Formula	Space group	Case	Theory	Remark	Result
AlC3Hf4	P6_3/mmc	-	DFT (PBEsol)	-	elastic constant C33 320.0 GPa; elastic constant C44 136.0 GPa; Poisson's ratio (Hill average) 0.188
CaNiO8Pt3	R-3m	neutral calcium-on-platinum antisite defect, 26-atom cell, μ_i = μ_i(pure element)	r2SCAN meta-GGA	-	formation energy -3.20 eV
FePt2Ti	P4/mmm	neutral vacant platinum site, 32-atom supercell	r2SCAN meta-GGA	doubtful	mean outward shift of the defect site's first shell of neighbours -0.038 Å; largest shift of a host atom 0.081 Å
Cr3Mn3Te8	R-3m	phosphorus replacing tellurium (next to 3 Cr and 1 Mn), substitution level 1/16	PBEsol+DMFT	-	largest lasting moment of a d shell in the paramagnet 4.145 μB; largest instantaneous moment of a d shell 4.214 μB
Co8Fe3Ni2Ru3	Fmm2	-	SOGGA	-	magnetic moment 0.86 μB/atom
PtCuAl3	P3m1	(11-20) surface, 6.3 Å film	PET-OMAD-S (machine-learned potential)	-	surface energy 1.30 J/m2
Pt5Zn4Zr(110) surface	P4/mmm	film 6.1 angstroms in thickness	r2SCAN meta-GGA	-	calculated band gap 0.00 eV
AsBi3Se2(010) surface	C2/c	film 20.7 angstroms in thickness	PET-OMat-S (machine-learned potential)	-	surface energy 0.21 J/m2
Mg2NiO3(11-20) surface	P-3m1	film 4.5 angstroms in thickness	r2SCAN meta-GGA	-	ionization potential 3.22 eV
AlAs2Ga3Sb2	Pm	neutral arsenic-on-antimony antisite defect (next to 4 Ga), 32-atom cell, μ_i = μ_i(pure element)	DFT-LDA	doubtful: it includes the strain energy of another functional's geometry	formation energy -0.28 eV
FeMn2Ni8Pd	Amm2	neutral vacant nickel site (site 3 of 5), 24-atom cell, μ_i = μ_i(pure element)	DFT (PBEsol)	-	formation energy 2.09 eV
Au2GaZr	-	(110)-oriented slab, ~9 Å thick	DFT (PBEsol)	-	density of states within about 0.2 eV of the Fermi level 0.677 states/eV per atom
Au8Ga2Mg	P-1	neutral vacant gold site (site 1 of 4), 33-atom cell, μ_i = μ_i(pure element)	DFT (PBEsol)	-	formation energy 0.45 eV
Ag2O3S	P2_1/c	bismuth replacing sulfur, substitution level 1/8	r2SCAN meta-GGA	-	net spin moment of the cell 1 μB; largest spin moment on one atom 0.151 μB
AgGa5Mg4(101) surface	P4/mmm	film 11.9 angstroms in thickness	DFT-LDA	doubtful: the cells may differ in a second way, such as a distortion that only some of them made, so their differences needn't come from the stated change	work function 3.92 eV
In3Mg8(110) surface	C2/m	film 8.1 angstroms in thickness	r2SCAN meta-GGA	-	density of states within about 0.2 eV of the Fermi level 0.433 states/eV per atom